Simulation summary

We ran ωB97X-D3(BJ) on gaseous ZrF(OH)3⁺ (doublet, cation of: fluorotrihydroxozirconium) and found that its ∠(O–Zr–O)_max is 118 °.